DFT results

1. monoclinic HfO2 (P21/c), Sr on Hf's site next to W on Hf's site, charge -1, spin 1/2, about C1 symmetry, nucleus: Hf with 7 O at 2.06 to 2.26 Å, 3.45 Å from the atom with the most spin: HSE06 hybrid DFT (remark: hardly checked against measurements for such a metal; the isotropic part lacks core polarization) principal ¹⁷⁷Hf hyperfine value (smallest in size) 6.92 MHz, principal ¹⁷⁷Hf hyperfine value (middle in size) 7.45 MHz, principal ¹⁷⁷Hf hyperfine value (largest in size) 7.52 MHz